First-principles data

m-HfO2, interstitial Mo, charge +3, spin 1/2, about C1 symmetry, nucleus: O with 1 Mo at 2.03 Å and 3 Hf at 2.14 to 2.22 Å, 2.03 Å from the atom with the most spin
functional: HSE06
smallest-magnitude principal value of the ¹⁷O hyperfine tensor: 2.49 MHz
intermediate-magnitude principal value of the ¹⁷O hyperfine tensor: 5.64 MHz
¹⁷O principal hyperfine coupling constant (largest in magnitude): -12.5 MHz
core correction A1c to the ¹⁷O Fermi-contact hyperfine coupling: 2.57 MHz

B4 ZnO, Zn-site Pt, charge +2, spin 1, about C3v symmetry, nucleus: O with 1 Pt at 2.01 Å and 3 Zn at 2.02 to 2.07 Å, 2.01 Å from the atom with the most spin, mean of 3 alike
functional: HSE06
remark: the ground state is unsure
smallest-magnitude principal value of the ¹⁷O hyperfine tensor: -4.48 MHz
intermediate-magnitude principal value of the ¹⁷O hyperfine tensor: -27.9 MHz
¹⁷O principal hyperfine coupling constant (largest in magnitude): -51.3 MHz
core correction A1c to the ¹⁷O Fermi-contact hyperfine coupling: 19.6 MHz

alpha-Al2O3 (R-3c), vacancy of O, charge -1, spin 1/2, about C1 symmetry, nucleus: O with 4 Al at 1.84 to 2.04 Å, 2.04 Å from the atom with the most spin
functional: HSE06
remark: this charge is never the stable one
smallest-magnitude principal value of the ¹⁷O hyperfine tensor: -45.0 MHz
intermediate-magnitude principal value of the ¹⁷O hyperfine tensor: -45.1 MHz
¹⁷O principal hyperfine coupling constant (largest in magnitude): -62.0 MHz
core correction A1c to the ¹⁷O Fermi-contact hyperfine coupling: 3.71 MHz

alpha-quartz SiO2 (P3221), interstitial H next to Si-site B, charge -1, spin 1/2, about C1 symmetry, nucleus: O with 2 Si at 1.60 to 1.63 Å, 2.35 Å from the atom with the most spin
functional: HSE06
remark: this charge is never the stable one
smallest-magnitude principal value of the ¹⁷O hyperfine tensor: -23.9 MHz
intermediate-magnitude principal value of the ¹⁷O hyperfine tensor: -24.1 MHz
¹⁷O principal hyperfine coupling constant (largest in magnitude): -36.0 MHz
core correction A1c to the ¹⁷O Fermi-contact hyperfine coupling: 2.49 MHz

monoclinic HfZrO4 (Pc), O-site C, polar orthorhombic phase, Hf and Zr in alternate (001) planes, charge -1, spin 1/2, on the O site with 2 Hf and 2 Zr at a mean 2.19 Å, about C1 symmetry, nucleus: O with 2 Zr at 2.13 to 2.25 Å and 2 Hf at 2.15 to 2.27 Å, 2.53 Å from the atom with the most spin
functional: HSE06
remark: this charge is never the stable one
smallest-magnitude principal value of the ¹⁷O hyperfine tensor: -22.9 MHz
intermediate-magnitude principal value of the ¹⁷O hyperfine tensor: -23.2 MHz
¹⁷O principal hyperfine coupling constant (largest in magnitude): -53.8 MHz
core correction A1c to the ¹⁷O Fermi-contact hyperfine coupling: 8.11 MHz

InGaZnO4 (P2/m), Mg on Zn's site next to Zn on Ga's site, Ga and Zn ordered in rows, charge 0, spin 1/2, about C1 symmetry, nucleus: O with 1 Ga at 1.94 Å, 1 Mg at 2.04 Å and 1 Zn at 2.08 Å, with the most spin
functional: HSE06
smallest-magnitude principal value of the ¹⁷O hyperfine tensor: 67.6 MHz
intermediate-magnitude principal value of the ¹⁷O hyperfine tensor: 69.3 MHz
¹⁷O principal hyperfine coupling constant (largest in magnitude): -290 MHz
core correction A1c to the ¹⁷O Fermi-contact hyperfine coupling: 102 MHz

bixbyite In2O3 (Ia-3), In-site Cu, charge 0, spin 1, on the In site with 6 O at a mean 2.18 Å, about S6 symmetry, nucleus: O with 4 In at 2.14 to 2.21 Å, 4.52 Å from the atom with the most spin, mean of 6 alike
functional: HSE06
smallest-magnitude principal value of the ¹⁷O hyperfine tensor: 0.14 MHz
intermediate-magnitude principal value of the ¹⁷O hyperfine tensor: 0.25 MHz
¹⁷O principal hyperfine coupling constant (largest in magnitude): -2.04 MHz
core correction A1c to the ¹⁷O Fermi-contact hyperfine coupling: 0.56 MHz

monoclinic ZrO2, interstitial H next to interstitial F, charge -1, spin 1/2, about C1 symmetry, nucleus: O with 4 Zr at 2.15 to 2.28 Å, 2.17 Å from the atom with the most spin
functional: HSE06
remark: this charge is never the stable one
smallest-magnitude principal value of the ¹⁷O hyperfine tensor: 5.92 MHz
intermediate-magnitude principal value of the ¹⁷O hyperfine tensor: 8.14 MHz
¹⁷O principal hyperfine coupling constant (largest in magnitude): -11.6 MHz
core correction A1c to the ¹⁷O Fermi-contact hyperfine coupling: 3.02 MHz

hafnon (HfSiO4), Hf vacancy, charge -3, spin 1/2, about Cs symmetry, nucleus: O with 1 Si at 1.63 Å and 2 Hf at 2.11 to 2.31 Å, 2.84 Å from the atom with the most spin, mean of 2 alike
functional: HSE06
remark: this charge is never the stable one
smallest-magnitude principal value of the ¹⁷O hyperfine tensor: -0.26 MHz
intermediate-magnitude principal value of the ¹⁷O hyperfine tensor: -0.36 MHz
¹⁷O principal hyperfine coupling constant (largest in magnitude): -11.4 MHz
core correction A1c to the ¹⁷O Fermi-contact hyperfine coupling: 2.79 MHz

monoclinic Ga2O3, O-site N next to O-site F, charge +1, spin 1/2, on the O site with 3 Ga at a mean 1.91 Å and the O site with 3 Ga at a mean 1.87 Å, about C1 symmetry, nucleus: O with 3 Ga at 1.80 to 1.97 Å, 2.88 Å from the atom with the most spin
functional: HSE06
smallest-magnitude principal value of the ¹⁷O hyperfine tensor: -2.43 MHz
intermediate-magnitude principal value of the ¹⁷O hyperfine tensor: -2.47 MHz
¹⁷O principal hyperfine coupling constant (largest in magnitude): -17.3 MHz
core correction A1c to the ¹⁷O Fermi-contact hyperfine coupling: 3.94 MHz

rutile SnO2, O interstitial, charge +1, spin 1/2, about C1 symmetry, nucleus: O with 3 Sn at 2.05 to 2.10 Å, 2.67 Å from the atom with the most spin
functional: HSE06
smallest-magnitude principal value of the ¹⁷O hyperfine tensor: -1.41 MHz
intermediate-magnitude principal value of the ¹⁷O hyperfine tensor: -1.51 MHz
¹⁷O principal hyperfine coupling constant (largest in magnitude): -7.89 MHz
core correction A1c to the ¹⁷O Fermi-contact hyperfine coupling: 1.52 MHz

MgO (Fm-3m), N on O's site next to a vacancy of Mg, charge -2, spin 1/2, about C4v symmetry, nucleus: O with 5 Mg at 1.97 to 2.05 Å, 3.11 Å from the atom with the most spin, mean of 4 alike
functional: HSE06
smallest-magnitude principal value of the ¹⁷O hyperfine tensor: -1.62 MHz
intermediate-magnitude principal value of the ¹⁷O hyperfine tensor: -1.62 MHz
¹⁷O principal hyperfine coupling constant (largest in magnitude): -7.86 MHz
core correction A1c to the ¹⁷O Fermi-contact hyperfine coupling: 1.49 MHz

cubic Y2O3 (Ia-3), interstitial O, charge -1, spin 1/2, about C1 symmetry, nucleus: O with 4 Y at 2.23 to 2.30 Å, 2.71 Å from the atom with the most spin
functional: HSE06
remark: this charge is never the stable one
smallest-magnitude principal value of the ¹⁷O hyperfine tensor: -1.87 MHz
intermediate-magnitude principal value of the ¹⁷O hyperfine tensor: -1.94 MHz
¹⁷O principal hyperfine coupling constant (largest in magnitude): -24.9 MHz
core correction A1c to the ¹⁷O Fermi-contact hyperfine coupling: 6.35 MHz

sinoite (Si2N2O), interstitial H next to Si-site Al, charge +1, spin 1/2, about C1 symmetry, nucleus: O with 2 Si at 1.60 to 1.64 Å, 2.64 Å from the atom with the most spin
functional: HSE06
smallest-magnitude principal value of the ¹⁷O hyperfine tensor: -5.61 MHz
intermediate-magnitude principal value of the ¹⁷O hyperfine tensor: -5.63 MHz
¹⁷O principal hyperfine coupling constant (largest in magnitude): -22.3 MHz
core correction A1c to the ¹⁷O Fermi-contact hyperfine coupling: 4.28 MHz

tetragonal SrTiO3, Sr vacancy, charge -1, spin 1/2, about C1 symmetry, nucleus: O with 2 Ti at 1.88 to 2.07 Å and 2 Sr at 2.65 to 2.71 Å, 2.74 Å from the atom with the most spin, mean of 2 alike
functional: HSE06
remark: this charge is never the stable one; some of the distortion may be the host's own
smallest-magnitude principal value of the ¹⁷O hyperfine tensor: 0.90 MHz
intermediate-magnitude principal value of the ¹⁷O hyperfine tensor: 1.00 MHz
¹⁷O principal hyperfine coupling constant (largest in magnitude): -14.1 MHz
core correction A1c to the ¹⁷O Fermi-contact hyperfine coupling: 4.26 MHz

rutile TiO2 (P42/mnm), Al on Ti's site, charge +1, spin 1, about Cs symmetry, nucleus: O with 3 Ti at 1.95 to 1.96 Å, 2.73 Å from the atom with the most spin, mean of 4 alike
functional: HSE06
smallest-magnitude principal value of the ¹⁷O hyperfine tensor: 0.18 MHz
intermediate-magnitude principal value of the ¹⁷O hyperfine tensor: 0.24 MHz
¹⁷O principal hyperfine coupling constant (largest in magnitude): -5.32 MHz
core correction A1c to the ¹⁷O Fermi-contact hyperfine coupling: 1.44 MHz